4H-SiC, H interstitial adjacent to a Si vacancy defect, 4H polytype, charge 0, spin 3/2, on the hexagonal site of Si, about C3v symmetry, nucleus: C with 1 H at 1.11 Å and 3 Si at 1.87 Å, 3.34 Å from the atom with the most spin; HSE06 hybrid DFT (remark: a state with opposed spins is lower; not HSE06's ground state); smallest-magnitude principal component of the carbon-13 HFC tensor: 5.34 MHz; intermediate-magnitude principal value of the ¹³C hyperfine tensor: 5.34 MHz; largest-magnitude principal value of the ¹³C hyperfine tensor: 10.3 MHz; part of the ¹³C hyperfine constant a_iso due to core-electron spin polarization: -1.96 MHz